Calculated properties

Crystal; Space group; Theory; Result
IrGa₂; Fm3̄m; rMGGAC; "density of states within about 0.2 eV of the Fermi energy 0.440 states/eV per atom; mean Fermi speed 8.707 10⁵ m/s"
ZrZn₃; Pm3̄m; DFT (PBEsol); "density of states within about 0.2 eV of the Fermi energy 0.648 states/eV per atom; mean Fermi speed 4.340 10⁵ m/s; Hill shear modulus 51.76 GPa; Hill-averaged Young's modulus 134.1 GPa; elastic stiffness constant C11 145.7 GPa; elastic stiffness constant C12 90.81 GPa"